ordered In0.5Ga0.5AlO3 (space group R32, rhombohedral) (R32 ordering, 100% unlike pairs) was studied in mBJ, where its CBM effective mass equals 0.37 m_e. L12 Rh3Ta was studied in DFT (PBEsol), where its N(E) within ~0.2 eV of EF equals 0.525 states/eV per atom and its mean Fermi speed equals 5.360 10⁵ m/s. Within MACE-MPA-0 (machine-learned potential), Mg3FeS8 (space group R-3, rhombohedral) is found to have an elastic tensor component C44 of 43.08 GPa, a Hill-averaged Poisson ratio of 0.251, a polycrystalline longitudinal sound velocity of 6.441 km s⁻¹, a transverse elastic wave velocity in the polycrystal of 3.716 km s⁻¹ and a Debye temperature ΘD from the average sound velocity of 471.4 K. rock-salt NbC (space group Fm-3m) was studied in LAK, where its N(E) within ~0.2 eV of EF equals 0.358 states/eV per atom, its mean Fermi speed equals 8.379 10⁵ m/s, its Drude plasma energy ħω_p averaged over directions equals 7.611 eV and its ⟨ρλ⟩ (orientational average) equals 7.237 10⁻¹⁶ Ω m². Cu2NiCo3 (space group Cm, monoclinic) (uniaxial strain ∥ [010]: +2%, transverse dimensions constant) was studied in DFT (PBE), where its avg. NN distance rNN equals 2.456 Å, its smallest first-neighbour distance of cobalt equals 2.412 Å and its largest Co–ligand distance in the first coordination shell equals 2.601 Å. Within DFT (PBE), InGa2N3 (space group Cm) (-1% biaxial strain in the (100) plane) is found to have a largest N–ligand distance in the first coordination shell of 2.188 Å and a strain component in the direction normal to (100) of 0.804 %. Within optB86b-vdW, VNbO4 (space group Cmmm, orthorhombic) ((001) biaxial strain, ε = +2.25%) (remark: not the ground state) is found to have a net spin moment of 0.00 Bohr magnetons per atom. Within GLLB-SC, Ga3PAs2 (space group Cc, monoclinic) ((010) biaxial strain, ε = +1.5%) is found to have a hole eff. mass (directional harmonic avg.) of 0.154 m_e. NbTaO5 (space group I4mm, tetragonal) (pressure: 6 GPa) was studied in DFT (PBE), where its average volume per atom equals 18.4 A^3/atom. Within PET-MAD-S 1.6 (machine-learned potential), NbMoCN (space group P3m1) is found to have an arithmetic mean of the Voigt and Reuss shear moduli of 152.1 GPa, a Hill-averaged Young's modulus of 383.6 GPa, an elastic tensor component C11 of 483.5 GPa, an elastic tensor component C12 of 226.9 GPa, an elastic tensor component C13 of 104.8 GPa and an elastic tensor component C33 of 569.4 GPa. Pd2TaHfSi4 (space group Pm, monoclinic) was studied in DFT (PBE), where its average volume per atom equals 16.1 A^3/atom. AlPrGe (space group I41md, tetragonal) was studied in DFT (PBE), where its calculated VBM–CBM gap equals 0.00 eV. Within PET-OMat-S (machine-learned potential), RuMoSe2Te2 (space group P2/m, monoclinic) is found to have a lowest q = 0 optical phonon frequency ν_opt (minus sign if imaginary) of 99.87 cm^-1. Within PBE+D3(BJ), 1T-TaSe2 (space group P-3m1, trigonal) ((0001) biaxial strain, ε = -2.25%) is found to have a lowest q = 0 optical phonon frequency ν_opt (minus sign if imaginary) of 157.7 cm^-1. Al4YN5 (space group Immm, orthorhombic) was studied in MACE-MPA-0+D3(BJ) (machine-learned potential), where its average volume per atom equals 9.7 A^3/atom. HfTi5Si6 (space group Pmmm) was studied in DFT (PBEsol), where its N(E) within ~0.4 eV of EF equals 0.588 states/eV per atom. Within DFT (r2SCAN), ordered Ta1.5Nb1.5Al2 (space group Amm2, orthorhombic) is found to have a N(E) within ~0.2 eV of EF of 0.326 states/eV per atom. Within DFT-LDA, rhombohedral Sb (initial space group R-3m) is found to have a K0 of 48 GPa. When it is measured, the bulk modulus is 39.8 GPa. ordered MoSe0.5Te1.5 (space group P3m1, trigonal) ((0001) biaxial strain, ε = +1.2%) was studied in rev-vdW-DF2, where its CBM effective mass equals 0.79 m_e. Within DFT (PBE), ordered Hf0.5Zr0.5GeO4 (space group I-4, tetragonal) is found to have a calculated min. direct gap of 4.222 eV. Al7Cu2Ru5 (space group P4/mmm, tetragonal) ((001) biaxial strain, ε = +2.4%) was studied in DFT (r2SCAN) (remark: doubtful: the average over energy may be far from the value at the Fermi level itself, and can even change the other way), where its N(E) within ~0.4 eV of EF equals 0.442 states/eV per atom. orthorhombic TaNaO3 (space group Pnma, orthorhombic) was studied in DFT (PBE), where its largest Ta–ligand distance in the first coordination shell equals 1.998 Å. Within PET-OMAD-S (machine-learned potential), TaAgP2 (space group R-3m, rhombohedral) is found to have a lowest q = 0 optical phonon frequency ν_opt (minus sign if imaginary) of 34.67 cm^-1. Within DFT (PBEsol), TaBa2ScO6 (space group P4/mmm, tetragonal) (P4/mmm ordering, 67% unlike pairs) is found to have a CBM effective mass of 0.58 m_e.